Simulation summary

formula, space group, method, remark, ΔE_mix vs. I4/mmm MnPd₄Cu₄ and I4/mmm MnPd₄Ni₄ [meV/atom]
MnPd₄CuNi₃, No. 42, hybrid DFT (HSE06), doubtful: it includes the strain energy of another functional's geometry, -0.730